{"formula": "krypton (Kr)", "sg": "P6₃/mmc", "xc": "PET-MAD-S 1.6+D3(BJ) (machine-learned potential)", "average volume per atom [Å³ per atom]": 47.0}
{"formula": "InGa₃Al₃As₇", "sg": "R3m", "xc": "GFN1-xTB (tight binding)", "average volume per atom [Å³ per atom]": 23.2}